Computed values

Ga-doped polar orthorhombic Hf0.5Zr0.5O2 (Pca2₁) with Ga on 6.25% of cation sites and charge-compensating vacancies on 1.56% of O sites, (001) film at -2% biaxial strain, one quasi-random Hf15Zr15Ga2O63 cell
functional: DFT (LDA)
remark: not checked against measurements
mean static k value at fixed strain: 23.3
out-of-plane static dielectric constant at fixed strain: 27.4
average high-frequency dielectric constant ε∞: 5.28
κ along the long axis a (static, fixed strain): 19.3
ε22(0), electronic plus ionic, at fixed strain: 23.3
ε33^S (static, polar axis c): 27.4

the transition state of the gas-phase silylation SiH(CH3)3 + Si2H6 → CH3SiH(CH3)SiH3 + SiH3CH3, singlet path
functional: ωB97X-D3(BJ)
bond-forming Si···C distance: 2.15 Å
Mayer bond order of the forming Si-C bond: 0.59

orthorhombic TaNiTe2 (space group Pmna, #53), r2SCAN structure, axes c < b < a
functional: LAK
remark: without dispersion, so weakly bound layers or chains may lie too far apart
(ρ₀λ)_a, constant mean free path: 81.7 ×10⁻¹⁶ Ω m²
ρλ along the b axis at constant λ: 113 ×10⁻¹⁶ Ω m²
ρ₀λ product along c (constant mean free path approximation): 17.3 ×10⁻¹⁶ Ω m²
ρ0λ from the directionally averaged conductivity in the constant-mean-free-path approximation: 38.1 ×10⁻¹⁶ Ω m²

W(110) surface reaction step WOF4(s) + AlH2(s) → WOF3(s) + AlH2F(s), with (s) denoting an adsorbed surface species
functional: optB88-vdW//rev-vdW-DF2
remark: this method puts whole depositions too far uphill
ΔrE for separately adsorbed species: -1.74 eV

MoCp adsorbed on Si-terminated tetragonal MoSi2(112)
functional: optB88-vdW//rev-vdW-DF2
remark: the same calculation in rev-vdW-DF2 missed its lab check
energy of formation from Mo(s), CH4(g) and H2(g): 3.42 eV

β-Si3N4(0001) with 6.0 NH2 and 6.0 NH per nm², band of the rock of SiH3 bonded to N (mixed with the skeletal bend at Si bonded to four N; the higher in wavenumber of 2 such; one mode per cell) at the reacting site after the step N-H* + SiH3(NiPr2) → N-SiH3* + HNiPr2, 1.5 nm² cell
functional: DFT-PBEsol
remark: such values missed their lab check in r2SCAN+rVV10; the product may have lower forms
harmonic frequency ω: 789 1/cm

aqueous SiH2(SiH3)-F, before any attack on the bond shown by the dash
functional: ωB97M-V/SMD//B3LYP-D4
Wiberg bond index of the Si–F bond to the leaving group: 0.60
central Si atomic charge (IAO): 0.93 e
charge of the departing F atom in the intrinsic atomic orbital basis: -0.60 e
energy of the highest occupied molecular orbital: -10.294 eV
E_LUMO (possibly a diffuse state): 0.876 eV

InGaZnO4 (space group P2/m), Sc on Ga's site, Ga and Zn ordered in rows, charge 0
functional: DFT-r2SCAN
atoms-in-molecules (AIM) charge of one zinc atom 3.4 Å from the defect's center: 1.33 e
atoms-in-molecules (AIM) charge of one indium atom 3.7 Å from the defect's center: 1.94 e
mean Bader charge per atom for 2 O atoms lying 4.0 Å from the defect center: -1.30 e

gas-phase fragmentation of the SiHClBr2⁻ anion to Cl⁻ and neutral SiHBr2
functional: ωB97M-V//ωB97X-D3(BJ)
remark: not checked against measurements
ΔE of dissociation at 0 K: 1.92 eV

gaseous GaH3(NH3), name: amminetrihydridogallium
functional: ωB97M-V//ωB97X-D3(BJ)
remark: not checked against measurements; the ion is at best metastable
VDE of the anionic complex of weakly interacting fragments: 1.09 eV

monoclinic hafnium oxide, Mo interstitial (Mo_i), charge +2, spin 1, about Ci symmetry, nucleus: Mo with 6 O at 2.05 to 2.37 Å and 2 Hf at 2.56 Å, part of the defect and with the most spin
functional: DD-PBE0 on HSE06 geometries
remark: not checked against measurements; the ground state is unsure
CQ(⁹⁵Mo): -12.6 MHz

Cl segregated to the coincidence interface between Rh(111) and N-terminated wurtzite AlN(000-1), most stable site, one solute atom per 0.75 nm², matched at 4:3 surface cells, rotated by 30°, AlN strained by -0.1% and -0.1%
functional: DFT-r2SCAN
remark: an idealized interface, with no sites tried inside the AlN
smallest Cl-Rh spacing around the Cl solute: 2.48 Å
smallest Cl-N spacing around the Cl solute: 3.02 Å
net atomic charge of the Cl solute (Bader): -0.39 e
Voronoi cell volume of the Cl solute: 14.1 Å^3

step in which adsorbed CHCHCH and adsorbed O react to give adsorbed CHCHC and adsorbed OH on Rh(211)
functional: rev-vdW-DF2
remark: this method missed its lab check
E_act vs. separately adsorbed reactants: 1.06 eV

an adlayer of NO on Ni/Si-terminated NiSi(010) (axes b < a < c), 1.16 nm² cell
functional: rev-vdW-DF2
work function at a coverage of 0.9 per nm²: 5.23 eV
layer-averaged Bader charge of the adsorbates at a surface density of 0.9 nm⁻²: -1.86 e
work function at a coverage of 3.5 per nm²: 5.72 eV
layer-averaged Bader charge of the adsorbates at a surface density of 3.5 nm⁻²: -1.85 e
work function at a coverage of 4.3 per nm²: 5.90 eV
layer-averaged Bader charge of the adsorbates at a surface density of 4.3 nm⁻²: -1.89 e

substitution of NO3⁻ for H2O in aqueous [Ga(H2O)6]³⁺ to form [Ga(NO3)(H2O)5]²⁺, ligand, in any protonation state: nitrate
functional: ωB97M-V/SMD//B3LYP-D4 with 12 explicit outer waters plus a DLPNO-CCSD(T) correction found without them
remark: the same calculation in ωB97M-V/SMD missed its lab check; the method's mean absolute error on like measurements is 2.3 log units
base-10 logarithm of the binding constant K at 25 °C: 0.7

hexagonal LiAu3Sn4 (space group P6_3mc, #186), r2SCAN structure
functional: DFT-PBEsol
(ρ₀λ)_a, constant mean free path: 16.6 ×10⁻¹⁶ Ω m²
ρ₀λ product along c (constant mean free path approximation): 32.7 ×10⁻¹⁶ Ω m²
ρ0λ from the directionally averaged conductivity in the constant-mean-free-path approximation: 19.8 ×10⁻¹⁶ Ω m²

gaseous W(tBu)F5, name: (tert-butyl)pentafluorotungsten
functional: ωB97M-V//ωB97X-D3(BJ)
W 5d character of the excess-electron orbital in the relaxed anion: 71 %
F 2p character of the excess-electron orbital in the relaxed anion: 21 %
share of the attached electron's orbital in the relaxed anion not accounted for by the isolated atoms' occupied shells: 5 %
RMS orbital radius of the additional electron in the relaxed negative ion: 1.4 Å

surface reaction CH2* → CH* + H* on the Al-terminated γ-TiAl(110) surface
functional: optB88-vdW//rev-vdW-DF2
remark: the same calculation in rev-vdW-DF2 missed its lab check
forward barrier Ea,fwd, referenced to the adsorbed reactant: 0.48 eV

gaseous SiH3(dmp), dmp: 3-dimethylaminopropyl
functional: PBE0-D3(BJ)
shortest center-to-ligand Si-H distance: 1.487 Å
longest Si–H distance from central atom to ligand: 1.500 Å
central-atom-to-ligand Si-C distance: 1.890 Å
central-atom-to-ligand Si-N distance: 2.758 Å
IAO atomic charge at the Si center: 0.64 e
q_Bader(Si), central atom: 2.72 e

aqueous cleavage of the Si-O bond of Si(CH3)3-OSi(OH)3 (a cluster model of a silylated oxide or low-k film) by H2SO4, 3 further explicit waters, etchant at 1 mol/L, its parts already together, direct path with no adduct
functional: LC-ωPBE-D3(BJ)/SMD//B3LYP-D4
remark: this method missed its lab check
Δ‡G at 25 °C (greatest increase from the reactants or any preceding local minimum): 101.6 kJ/mol
decadic logarithm of the Eyring–Polanyi rate per bond in s⁻¹ at 25 °C with the pre-formed etchant complex at 1 mol dm⁻³: -5.0

Pd2Ga (space group Pnma), r2SCAN structure, axes b < a < c
functional: LAK + Boltzmann transport with a constant relaxation time
remark: the same calculation in r2SCAN missed its lab check on Hall coefficients for a constant mean free path
low-field ordinary Hall constant at 295 K for a field applied along the a direction (positive if hole-like): 1.78 ×10⁻¹⁰ m³/C
ordinary Hall effect (OHE) coefficient in a weak b-axis magnetic field at 295 K (negative for electrons): 0.122 ×10⁻¹⁰ m³/C
295 K low-field ordinary Hall coefficient (B along c, electrons negative, holes positive): 2.31 ×10⁻¹⁰ m³/C
ordinary Hall coefficient R0 in the weak-field limit at 295 K, averaged over directions (negative for electron-like carriers): 1.40 ×10⁻¹⁰ m³/C

periclase (magnesium oxide), Fe interstitial (Fe_i), charge +2, 4 unpaired electrons, no free-carrier scattering, 1e20 defects/cm³
functional: PBEsol (partly with r²SCAN force constants) + T-matrix and Boltzmann transport
remark: the same calculation in r2SCAN missed its lab check on dopants that give free carriers; the defect's scattering is probably a little low; leaves out scattering by the defect's spin or reorientation
lattice thermal conductivity κL at 300 K with the defect modeled as a massless force-constant perturbation: 32.2 W/m·K

SiFBrI → SiBrI + F (gas phase)
functional: B2GP-PLYP-D3(BJ)//ωB97X-D3(BJ)
remark: not checked against measurements
bond strength (BDE, 0 K): 4.68 eV

low-cristobalite SiO2(101) (single-silanol coverage: 4.9 nm⁻²), band of the C-C stretch of CH bonded to two C and Hf (the higher in wavenumber of 2 such; 2 modes per cell) at the reacting site before the step O-Hf(C5H5)(NMe2)2* → O-HfH(C5H5)(NMe2)* + MeN=CH2 (earlier: HfCp(NMe2)3 binds at O-H and loses NMe2 as HNMe2), 1.6 nm² cell
functional: r²SCAN+rVV10
average interatomic distance in the bonds that stretch: 1.416 Å
Cartesian harmonic force constant k coupling the two atoms along their bond: 29.0 eV/Å²
contrib. of named motion to band: 71 %

bare Co(0001), reaction Ru(EtCp)2 → C14H17Ru* + H* (by C-H scission; Ru(EtCp)2 = bis(ethylcyclopentadienyl)ruthenium) at a full inhibitor layer of bis(dimethylamino)dimethylsilane (bound by SiMe2(NMe2)2 → SiC6H17N2* + ½ H2; 0.7 per nm²), 1.47 nm² cell, gas at 10 Pa
functional: transition-state theory on r²SCAN+rVV10
remark: not checked against measurements; the inhibitors move aside, over an unknown barrier; with estimated vibrations
log10 of the reaction probability per surface collision at 250 °C: 0.0

wurtzite Al0.75Sc0.25N with In on 8.33% of the cation sites, stress-free, one quasi-random Al32Sc12In4N48 cell
functional: DFT (LDA)
remark: the same calculation in r2SCAN+rVV10 missed its lab check
electronic dielectric constant in the basal plane: 5.33
ε∞,∥: 5.61

a (001) superlattice of rutile TiO2 and SiO2, 3 and 1 cation planes in turn, stress-free, space group Amm2
functional: DFT-PBEsol
remark: not checked against measurements
wavenumber of the lowest-lying optic mode at the Brillouin-zone centre (12-atom cell, no LO–TO splitting): 114 1/cm
maximum zone-center optical frequency ω_max for the 12-atom cell excluding LO-TO splitting: 822 1/cm

dipolar dissociation (DD) channel e⁻ + RuH2Cl2 → H⁻ + [RuHCl2]⁺ + e⁻ (gas phase)
functional: ωB97M-V//ωB97X-D3(BJ)
remark: not checked against measurements
0 K thermochemical threshold energy: 11.37 eV

gas-phase fragmentation of the ScCl2⁻ anion to Cl⁻ and neutral ScCl
functional: ωB97M-V//ωB97X-D3(BJ)
remark: not checked against measurements; a ground state's spin is unsure; spin-contaminated
ΔE of dissociation at 0 K: 2.95 eV

a-InGaZnO (In:Ga:Zn = 1:3:6), Ga atom (bonded to 4 O at 1.84 to 1.93 Å), defect-free, quenched sample 3
functional: r²SCAN with semicore states
remark: such values missed their lab check; a learned potential made the glass
⁷¹Ga QCC (C_Q): 19.8 MHz

HfO2 (Pca2₁) doped with Ce at 6.25% of the cation sublattice, (001) film at -3% biaxial strain, one quasi-random Hf30Ce2O64 cell, single domain, axis 1 the long one and 3 along the polarization as counted from fluorite
functional: DFT (LDA)
remark: not checked against measurements; functionals disagree widely
piezoelectric modulus d33,f of a laterally clamped film along the surface normal: -1.65 pm/V

a-InGaZnO (In:Ga:Zn = 4:2:3), Ga atom (bonded to 4 O at 1.83 to 1.87 Å), defect-free, quenched sample 5
functional: r²SCAN with semicore states
remark: such values missed their lab check; a learned potential made the glass
⁷¹Ga QCC (C_Q): -9.7 MHz